Computed values

formula	symmetry	case	experimental value	theory	calculated band gap [eV]
Ni2C	I4/mcm	-	-	AM05	0.00
pyrite-type ruthenium(IV) sulfide	-	-	band gap 1.25 eV (pyrite, n-type)	PBEsol	0.49
KF	Fm-3m	-	band gap 10.8 eV (rock salt, mostly low-temperature values)	AM05	6.19
ZB indium monophosphide	-	at p = 2 GPa	InP (sphalerite, F-43m) at ambient pressure: band gap 1.35 eV (at Γ)	r2SCANh	1.77